Crystal; System; Functional; Remark; Initial-state chemical shift of the Ga 1s binding energy from its mean in the defect-free film [eV]; Initial-state Ga 1s core-level binding energy shift relative to the same atom in the defect-free structure [eV]
amorphous InGaZnO4 (cooled at 270 K/ps); "Ga atom (neighbours O at 1.83, 1.87, 1.89 and 1.91 Å; nearest metal In at 2.79 Å; 3.52 Å from the defect) at interstitial H (charge +1; as a hydroxyl; nearest metals In at 2.7 Å, Zn at 2.8 Å, In at 2.8 Å, In at 3.1 Å and In at 3.1 Å)"; r2SCAN; "not checked against measurements; a learned potential made the glass; includes a lasting rearrangement of the glass; without the cell's charged background, about 0.2 eV higher per unit of positive charge; with the core hole its sign may differ"; 0.62; 0.55
amorphous In-Ga-Zn oxide (In:Ga:Zn = 1:3:6); "Ga atom (bonded to 4 O; 3.78 Å from the defect) at an O vacancy holding one H (charge -1; as H on metal; the missing O was bonded to 1 Ga and 2 Zn; nearest metals Ga at 1.5 Å, Zn at 1.7 Å, Zn at 1.8 Å, Zn at 2.7 Å and Ga at 3.3 Å)"; r2SCAN; "not checked against measurements; a learned potential made the glass; metals trap two of the electrons, and in HSE06 such forms are almost never as stable as charge +1; without the cell's charged background, about 0.2 eV higher per unit of positive charge; with the core hole its sign may differ"; -0.46; 0.00
amorphous InGaZnO_x (In/Ga/Zn molar ratio 2/2/1); "Ga atom (bonded to 5 O; 3.58 Å from the defect) at interstitial H (charge -1; as a hydroxyl; nearest metals Ga at 2.4 Å, In at 2.6 Å, In at 2.7 Å, In at 3.2 Å and In at 3.2 Å)"; r2SCAN; "not checked against measurements; a learned potential made the glass; metals trap two of the electrons, and in HSE06 such forms are almost never as stable as charge +1; includes a lasting rearrangement of the glass; without the cell's charged background, about 0.2 eV higher per unit of positive charge; with the core hole its sign may differ"; -0.17; -0.08
amorphous InGaZnO_x (In/Ga/Zn molar ratio 1/4/1); "Ga atom (bonded to 5 O; 3.21 Å from the defect) at an O vacancy holding one H (charge +1; as H on metal; the missing O was bonded to 3 Ga; nearest metals Ga at 1.8 Å, Ga at 2.3 Å, Ga at 2.8 Å, Ga at 3.0 Å and Ga at 3.1 Å)"; r2SCAN; "not checked against measurements; a learned potential made the glass; without the cell's charged background, about 0.2 eV higher per unit of positive charge; with the core hole its sign may differ"; 0.09; 0.00
amorphous Ga2O3; "Ga atom (bonded to 4 O and 1 H; to 5 O without the defect; 2.17 Å from the defect) at interstitial H (charge -1; as H on metal; nearest metals Ga at 1.6 Å, Ga at 2.2 Å, Ga at 2.5 Å, Ga at 2.6 Å and Ga at 3.2 Å)"; r2SCAN; "not checked against measurements; a learned potential made the glass; usually not the lowest form at this charge; includes a lasting rearrangement of the glass; without the cell's charged background, about 0.2 eV higher per unit of positive charge; with the core hole its sign may differ"; -0.29; -0.49
amorphous In-Ga-Zn oxide (In:Ga:Zn = 2:1:1); "Ga atom (bonded to 5 O; to 4 O without the defect; 2.64 Å from the defect) at interstitial H (charge -1; as a hydroxyl; nearest metals Ga at 2.5 Å, Ga at 2.6 Å, In at 2.8 Å, Ga at 3.1 Å and Ga at 3.1 Å)"; r2SCAN; "not checked against measurements; a learned potential made the glass; it may ionize in a larger cell; metals trap two of the electrons, and in HSE06 such forms are almost never as stable as charge +1; includes a lasting rearrangement of the glass; without the cell's charged background, about 0.2 eV higher per unit of positive charge; with the core hole its sign may differ"; 0.34; 0.13
amorphous In-Ga-Zn oxide (In:Ga:Zn = 1:2:1); "Ga atom (bonded to 4 O; to 5 O without the defect; 2.37 Å from the defect) at an O vacancy holding one H (charge -1; as H on metal; the missing O was bonded to 1 In, 2 Ga and 1 Zn; nearest metals Zn at 1.8 Å, In at 2.2 Å, Ga at 2.4 Å, Ga at 3.1 Å and Zn at 3.4 Å)"; r2SCAN; "not checked against measurements; a learned potential made the glass; it may ionize in a larger cell; metals trap two of the electrons, and in HSE06 such forms are almost never as stable as charge +1; without the cell's charged background, about 0.2 eV higher per unit of positive charge; with the core hole its sign may differ"; 0.14; 0.23
amorphous InGaZnO_x (In/Ga/Zn molar ratio 2/3/1); "Ga atom (with a share of the trapped electrons; neighbours O at 1.84, 1.87 and 2.29 Å; nearest metal Ga at 2.48 Å; 1.45 Å from the defect) at an O vacancy (charge 0; the missing O was bonded to 1 In and 2 Ga; nearest metals Ga at 1.4 Å, Ga at 1.7 Å, In at 2.3 Å, Ga at 3.5 Å and Zn at 3.6 Å)"; r2SCAN; "not checked against measurements; a learned potential made the glass; with the core hole its sign may differ"; 0.40; 0.37